{"compound": "water-solvated [Ge(C₂H₃O₂)(OH)₃(H₂O)] complex", "system": "trigonal bipyramidal, singlet, ligand bound by 1 carboxyl O; ligand, in any protonation state: acetate", "method": "B3LYP-D4/C-PCM with no outer waters", "d(Ge–O_carboxyl) [Å]": 1.924, "smallest Ge–O bond length to a hydroxido ligand [Å]": 1.776, "Ge–OH bond length (max) [Å]": 1.786, "Ge–O(H2O) bond length [Å]": 2.101}
{"compound": "aqueous species Ge(C₂H₃O₂)(OH)₄⁻", "system": "trigonal bipyramidal, singlet, ligand bound by 1 carboxyl O; ligand, in any protonation state: acetate", "method": "B3LYP-D4/C-PCM with no outer waters", "d(Ge–O_carboxyl) [Å]": 2.149, "smallest Ge–O bond length to a hydroxido ligand [Å]": 1.787, "Ge–OH bond length (max) [Å]": 1.834}